First-principles data

* β-Ga2O3 (space group C2/m), N on O's site next to a vacancy of O, on the O site with 3 Ga neighbours at a mean 1.91 Å and the O site with 4 Ga neighbours at a mean 2.01 Å, net spin 0 μB at charge +1 and 1 μB at charge 0, in a metastable form at charge +1: HSE06 (remark: one charge is never the lowest (negative U); one vibration describes it poorly; the host also self-traps holes; such values missed their lab check) PL FWHM (0 K, hole capture, initial charge 0) 0.48 eV
* β-Si3N4(0001) with 6.0 NH2 and 6.0 NH per nm², band of the symmetric C-H stretch of CH3 bonded to C (one mode per cell) at the reacting site after the step N-H* + Si(nPr)(OMe)3 → N-Si(nPr)(OMe)2* + MeOH, 1.5 nm² cell: PBEsol (remark: such values missed their lab check in r2SCAN+rVV10; the product may have lower forms) harmonic wavenumber 2933 1/cm